Computed values

The initial uptake of RuO4 after the inhibitor trimethoxy(propyl)silane (100 Pa; a layer with a one-molecule gap in each cell wherever it stays) on clean Ru(0001) vs. amorphous SiO2 with 4.1 OH/nm² (precursor at 10 Pa) was studied in transition-state theory on optB88-vdW//r2SCAN+rVV10 (no better than guessing on published processes) (remark: r2SCAN+rVV10 missed its lab check on sticking probabilities; first steps on ideal surfaces, not a film's selectivity; one patch of a glass that a learned potential made; the limits are for a further step that takes 1 s or no time; the slab has a lower form; this approach missed its lab check on selectivity; uptake on Ru(0001) may be too high), where its lower estimate of log10 of the relative uptake rate, Ru(0001) vs. SiO2, at T = 150 °C equals 10.1 and its upper limit of log10(R_Ru(0001)/R_SiO2) for uptake at 150 °C equals 22.2.